Simulation summary

1. NdCoAsO in P4/nmm, No. 129: r2SCAN CIELAB lightness 66, redness (a*) 1, b* value 6, metric chroma C*_ab 6
2. AgCuSe2 in C2/m: r2SCAN CIELAB lightness 77, redness (a*) 0.00, b* value 5, metric chroma C*_ab 5